DFT results

At the DFT (r2SCAN) level, a (10-1) slab of LaTa2O6 (space group C2/m, no. 12) shows a surface energy per unit area of 0.96 J/m².
At the DFT (r2SCAN) level, a (10-14) slab of Ca2AsI (space group R-3m, no. 166) shows a surface energy per unit area of 0.42 J/m².